Calculated properties

(010) orthorhombic HfZrTi2O8 surface [Imm2], d_slab = 10.1 Å
functional: DFT-PBE
electron affinity (EA): 5.35 eV

ZrO2 [P42/nmc], (100) surface, 7.2 Å film
functional: DFT-PBEsol
electron affinity (EA): 2.46 eV
measured: ZrO2 (phase not stated): electron affinity = 2.5 eV

LuTlAsCl [R3m], sheet, 2 layers
functional: HSE06@PBE
remark: doubtful
electron affinity (EA): 3.54 eV

TiNI, isolated sheet
functional: DFT (LDA)
electron affinity (EA): 5.48 eV

(11-20) trigonal Pb3Ge2Si surface [P3m1], d_slab = 4.5 Å
functional: PW91
electron affinity (EA): 3.95 eV

1T-PtSe2 [P-3m1], isolated sheet, thickness of 2 layers
functional: r²SCAN+SOC
electron affinity (EA): 4.62 eV

(10-10) hexagonal Mg4PBr5 surface [P-62m], d_slab = 6.8 Å
functional: r²SCAN+rVV10
electron affinity (EA): 2.87 eV

wurtzite GeC [P63mc], (10-10) surface, 8.4 Å film, hydrogen-capped
functional: HSE06@PBE
electron affinity (EA): 1.37 eV

(110) B1 NaCl surface, d_slab = 4.0 Å
functional: DFT-PBEsol
electron affinity (EA): 1.94 eV
measured: NaCl (rock salt, Fm-3m): electron affinity = 0.5 eV (single crystal, from lowering of Na work function at Na colloids in NaCl, photoconductivity versus photoemission threshold)

Ga2AlAsSb2 [Imm2], (010) surface, 8.5 Å film
functional: LAK
electron affinity (EA): 3.86 eV

SiGe [Amm2], (010) surface, 5.9 Å film, hydrogen-capped
functional: DFT-HSE06
electron affinity (EA): 2.98 eV

monoclinic WMoS2Se2 [Cm], isolated sheet, 1-layer
functional: DFT (LDA)
electron affinity (EA): 4.26 eV

(11-20) trigonal In3PAsSb surface [P3m1], d_slab = 6.6 Å
functional: DFT-PBE
electron affinity (EA): 4.36 eV

HfO2 [Pca21], (100) surface, 10.4 Å film
functional: DFT-PBE
electron affinity (EA): 2.94 eV
measured: HfO2 (phase not stated): electron affinity = 2.5 eV

PbSnO2 [P4/nmm], sheet, 3 layers
functional: revPBE+D3(BJ)
remark: doubtful
electron affinity (EA): 2.22 eV

monoclinic ordered SnS1.5Se0.5 [P2_1/m], isolated sheet, 1-layer
functional: DFT (LDA)
electron affinity (EA): 5.33 eV

(10-10) hexagonal ordered Ge0.75Si0.25 surface [P6_3mc], H-capped slab of thickness 10.4 Å
functional: DFT-PBE
electron affinity (EA): 3.67 eV

(11-20) rosiaite-type CaSb2O6 surface, d_slab = 5.3 Å
functional: revTPSS
electron affinity (EA): 5.22 eV

(110) zincblende CdTe surface [F-43m], d_slab = 9.2 Å
functional: HSE06@PBE
electron affinity (EA): 3.54 eV
measured: CdTe (zinc blende, F-43m): electron affinity = 4.28 eV (300 K)

1T-HfS2 [P-3m1], sheet, 1 layer
functional: HSE06@PBE
electron affinity (EA): 4.76 eV

lautite (CuAsS), (100) slab, d_slab = 16.9 Å
functional: DFT (LDA)
electron affinity (EA): 4.47 eV

(11-20) rhombohedral ordered Rb0.5K0.5Cl surface [R-3m], d_slab = 11.3 Å
functional: PBE+D3(BJ)
electron affinity (EA): 1.38 eV

rhombohedral CdHfCl6 [R3], isolated sheet, thickness of 3 layers
functional: DFT-HSE06
remark: doubtful: the reference from which the result counts may be unsound
electron affinity (EA): 3.88 eV

rhombohedral SnTe [R-3m], isolated sheet, 1-layer
functional: DFT (LDA)
electron affinity (EA): 4.02 eV
measured: SnTe (cubic, Fm-3m): electron affinity = 4.5 eV (298 K)